First-principles data

SiN$_{2}$H$_{2}$ (I$\bar{4}$2d, #122) by r²SCAN => D$_{calc}$ 2.09 g/cc, E$_{coh}$ per atom 4.57 eV per atom
IrRh$_{3}$Mn$_{3}$Sb (R3m, #160) by r²SCAN+rVV10 => D$_{calc}$ 11.23 g/cc, E$_{coh}$ per atom 5.28 eV per atom, density of states at the Fermi level 0.179 per eV per atom